{"compound": "Pt₄Ir₃CoSi₄", "space_group": "I-42m", "method": "r2SCAN meta-GGA", "DOS near E_F (about ±0.4 eV) [states/eV per atom]": 0.517, "energy of mixing ΔE_mix (reference states: CoPtSi and IrPtSi, both in space group P4/nmm) [meV atom⁻¹]": 3.127}
{"compound": "ordered BaMg₀.₅Zn₁.₅Ga₂", "space_group": "P-4m2", "method": "OFR2", "DOS near E_F (about ±0.4 eV) [states/eV per atom]": 0.514}
{"compound": "In₂Zn", "space_group": "Fm-3m", "system": "substitutional mercury on the indium site, 1 in 16", "method": "r2SCAN+SOC", "remark": "doubtful", "DOS near E_F (about ±0.4 eV) [states/eV per atom]": 0.329}
{"compound": "ordered ScSe₀.₂S₀.₈", "space_group": "R-3m", "method": "DFT (PBEsol)", "DOS near E_F (about ±0.4 eV) [states/eV per atom]": 0.537}
{"compound": "PtMo₃Se₄Te₄", "space_group": "R3m", "method": "WC", "DOS near E_F (about ±0.4 eV) [states/eV per atom]": 0.391}
{"compound": "PtMgP", "space_group": "Pmc2₁", "system": "substitutional boron on the phosphorus site (site 1 of 2), 1 in 8", "method": "HSE06 hybrid DFT", "DOS near E_F (about ±0.4 eV) [states/eV per atom]": 0.171}
{"compound": "SrAg2GaSn", "space_group": "I4mm", "system": "Zn substituting for Ag, 1 in 10", "method": "HSE06 hybrid DFT", "DOS near E_F (about ±0.4 eV) [states/eV per atom]": 0.349}
{"compound": "Al₅Au₇", "space_group": "C2/m", "system": "substitutional silicon on the aluminum site (12-fold site), 1 in 15", "method": "r2SCAN meta-GGA", "DOS near E_F (about ±0.4 eV) [states/eV per atom]": 0.261}
{"compound": "BaIrGa6", "space_group": "P4/mmm", "system": "K substituting for Ba, 1 in 4", "method": "r2SCAN meta-GGA", "DOS near E_F (about ±0.4 eV) [states/eV per atom]": 0.375}
{"compound": "Zr₅S₈", "space_group": "R-3m", "method": "DFT-LDA", "remark": "doubtful", "DOS near E_F (about ±0.4 eV) [states/eV per atom]": 0.424}
{"compound": "Ge7C", "space_group": "P-43m", "system": "neutral Ge vacancy (next to 4 Ge), 32-atom cell", "method": "optB88-vdW", "DOS near E_F (about ±0.4 eV) [states/eV per atom]": 0.263}
{"compound": "HfZr4N5", "space_group": "I4/mmm", "method": "WC", "DOS near E_F (about ±0.4 eV) [states/eV per atom]": 0.318}
{"compound": "A15 Nb3Ge", "space_group": "Pm-3n", "system": "Rh substituting for Ge, 25% Rh", "method": "r2SCAN+D3(BJ)-ATM", "DOS near E_F (about ±0.4 eV) [states/eV per atom]": 0.910}
{"compound": "La3In4Ge", "space_group": "I4/mcm", "system": "neutral In vacancy, 32-atom cell", "method": "HSE06 hybrid DFT", "DOS near E_F (about ±0.4 eV) [states/eV per atom]": 0.523}
{"compound": "SrCuTeO6", "space_group": "P312", "system": "neutral Te interstitial, 27-atom cell", "method": "r2SCAN meta-GGA", "DOS near E_F (about ±0.4 eV) [states/eV per atom]": 0.074, "electron spin polarization in an energy window around E_F [%]": -98.30, "total spin moment m_s of the cell [μ_B]": 3, "maximum site-projected spin moment [μ_B]": 0.714}
{"compound": "HfY₂N₃", "space_group": "P-3m1", "system": "neutral nitrogen vacancy (next to 3 Hf and 3 Y), 24-atom cell", "method": "DFT (PBEsol)", "DOS near E_F (about ±0.4 eV) [states/eV per atom]": 0.226}
{"compound": "ordered Hf₀.₅Zr₀.₅Se₀.₅Te₁.₅", "space_group": "Cm", "system": "substitutional iodine on the tellurium site (site 2 of 3), 1 in 18", "method": "HSEsol", "DOS near E_F (about ±0.4 eV) [states/eV per atom]": 0.217}
{"compound": "Fe₂Si₃", "space_group": "P-3m1", "method": "MS2", "DOS near E_F (about ±0.4 eV) [states/eV per atom]": 0.626}
{"compound": "AlWO₄", "space_group": "P2₁/c", "method": "r2SCAN meta-GGA", "DOS near E_F (about ±0.4 eV) [states/eV per atom]": 0.452}
{"compound": "PdIrCa₂N₂", "space_group": "Pmmm", "method": "DFT (PBEsol)", "DOS near E_F (about ±0.4 eV) [states/eV per atom]": 0.420}
{"compound": "NbTaHfN₃", "space_group": "P3m1", "system": "neutral niobium vacancy (site 2 of 2), 48-atom cell", "method": "r2SCAN meta-GGA", "DOS near E_F (about ±0.4 eV) [states/eV per atom]": 0.298}
{"compound": "Al₃TiN₄", "space_group": "I4/mmm", "method": "HSE06 hybrid DFT", "DOS near E_F (about ±0.4 eV) [states/eV per atom]": 0.218}
{"compound": "Pd3RhNi", "space_group": "Cm", "method": "r2SCAN meta-GGA", "DOS near E_F (about ±0.4 eV) [states/eV per atom]": 1.086, "electron spin polarization in an energy window around E_F [%]": -47.77, "maximum site-projected spin moment [μ_B]": 1.209, "energy of mixing ΔE_mix (reference states: Rh₄Ni and Pd₄Ni, both in space group I4/m) [meV atom⁻¹]": 29.61}
{"compound": "Ni₁₆AuPd₃V₄", "space_group": "P-43m", "method": "r2SCAN meta-GGA", "remark": "doubtful: the average over energy may be far from the value at the Fermi level itself, and can even change the other way", "DOS near E_F (about ±0.4 eV) [states/eV per atom]": 0.952}